DFT results

the MgCdPN<sub>3</sub>(011) surface [#33] was studied in r²SCAN (remark: may be polar), where its surface energy equals 1.70 J/m2.
the LaMgPd(11-20) surface [#189] (differently terminated) was studied in r²SCAN, where its surface energy equals 0.99 J/m2.
Within r²SCAN, Cu11As [P4/mmm] is found to have a formation energy of 0.02 eV/atom.
K12Cd6Te11 [P1] was studied in r²SCAN, where its formation energy equals -1.00 eV/atom.
the Nb<sub>6</sub>O(-111) surface [#2] was studied in r²SCAN, where its work function equals 3.46 eV.
Within r²SCAN, Ni<sub>2</sub>Ir [#63] is found to have a bulk modulus of 253 GPa.
Within r²SCAN, Cs<sub>4</sub>Rb<sub>2</sub>MgV<sub>2</sub>PoO<sub>8</sub> [#164] is found to have a density of 4.10 g/cm³, an energy above competing phases of 46 meV/atom and a cohesive energy of 4.49 eV/atom.
Within r²SCAN+rVV10, CuAl<sub>5</sub>Te<sub>8</sub> [#5] is found to have a density of 4.79 g/cm³, an energy above competing phases of -1 meV/atom and a cohesive energy of 3.54 eV/atom.
NaBeP [#194] was studied in r²SCAN+rVV10, where its shear modulus equals 45 GPa and its Young's modulus equals 106 GPa.
the Mg<sub>2</sub>Ni<sub>3</sub>Pt(10-11) surface [#194] was studied in r²SCAN, where its surface energy equals 1.79 J/m2.
the ScAs(10-10) surface [#194] was studied in r²SCAN (remark: on (10−10), N next to Sc, H to As and Sc), where its barrier to splitting gaseous NH3 in r2SCAN equals 0.23 eV, its barrier to splitting adsorbed NH3 in r2SCAN equals 1.28 eV and its transition-state energy for splitting NH3 in r2SCAN equals 0.23 eV.
Ba<sub>2</sub>HfTaO<sub>6</sub> [#164] was studied in r²SCAN, where its formation energy equals -3.39 eV/atom.
Within r²SCAN+rVV10, the Na<sub>6</sub>SrTh<sub>6</sub>F<sub>30</sub>(21-31) surface [#148] (remark: perhaps lowered by a distortion) is found to have a surface energy of 0.90 J/m2.
Within r²SCAN+rVV10, MgZnBe<sub>3</sub>Se<sub>3</sub>S<sub>2</sub> [#36] is found to have a volume of 18.6 Å³/atom.
Mg<sub>3</sub>In<sub>36</sub>CrN<sub>40</sub> [#6] was studied in r²SCAN, where its formation energy equals -0.14 eV/atom.
CoSc<sub>2</sub>O<sub>4</sub> [#62] was studied in r²SCAN+U, where its volume equals 11.3 Å³/atom.